* AsBaNi (space group Pnma, no. 62): r2SCAN+rVV10 unscreened plasma energy of the conduction electrons 2.02 eV, minimum Drude plasma frequency over polarization directions 0.97 eV, energy of the lowest-lying plasmon 10.96 eV, total solar absorptance of an opaque surface 61 %, light transmittance τv of a 10 nm layer 46 %, width of the hyperbolic region 0.17 eV